First-principles data

PET-OMat-S+D3(BJ) (machine-learned potential) run on Au3SSe3V in #160 finished: lowest zone-center optical phonon frequency (negative if imaginary) = 17.03 cm⁻¹
EAM (force field) run on Mo5Ti2 in #12 finished: lowest zone-center optical phonon frequency (negative if imaginary) = 136.1 cm⁻¹
PET-OMat-S (machine-learned potential) run on TaIr5 in C2/m finished: lowest zone-center optical phonon frequency (negative if imaginary) = 110.9 cm⁻¹
GGA-PBEsol run on wurtzite InN in #186 finished: lowest zone-center optical phonon frequency (negative if imaginary) = 83.70 cm⁻¹
SevenNet-0 (machine-learned potential) run on Y2NiAl4Ge2 in I4/mmm finished: lowest zone-center optical phonon frequency (negative if imaginary) = 54.47 cm⁻¹
PET-OMAD-S (machine-learned potential) run on Al2B4PSb5 in #156 finished: lowest zone-center optical phonon frequency (negative if imaginary) = 38.89 cm⁻¹
HSE run on HfV5 in Cmmm finished: lowest zone-center optical phonon frequency (negative if imaginary) = 53.26 cm⁻¹
SevenNet-0 (machine-learned potential) run on Ge2Ti5Zn in #139 finished: lowest zone-center optical phonon frequency (negative if imaginary) = 105.2 cm⁻¹
SevenNet-l3i5 (machine-learned potential) run on C2Hf4N3V in #107 finished: lowest zone-center optical phonon frequency (negative if imaginary) = 61.37 cm⁻¹
GGA-PBEsol run on Ge4NiTi in #22 finished: lowest zone-center optical phonon frequency (negative if imaginary) = -60.15 cm⁻¹
GGA-PBEsol run on Ba6N6OTc2 in #148 finished: lowest zone-center optical phonon frequency (negative if imaginary) = 58.94 cm⁻¹
PET-MAD-S 1.6 (machine-learned potential) run on Cl4Cs3Rb in #229 finished: lowest zone-center optical phonon frequency (negative if imaginary) = -27.52 cm⁻¹
r²SCAN run on AsU in #194, starting prototype: NiAs (remark: doubtful: the cell isn't fully relaxed) finished: lowest zone-center optical phonon frequency (negative if imaginary) = 76.83 cm⁻¹
GGA-PBEsol run on Cd3SeTe3Zn in #156 finished: lowest zone-center optical phonon frequency (negative if imaginary) = 22.82 cm⁻¹
DFT-LDA run on AuGaTe2 in I-42d finished: lowest zone-center optical phonon frequency (negative if imaginary) = 14.05 cm⁻¹
GGA-PBEsol run on Au5Mo in #65 (remark: not the ground state) finished: lowest zone-center optical phonon frequency (negative if imaginary) = 70.41 cm⁻¹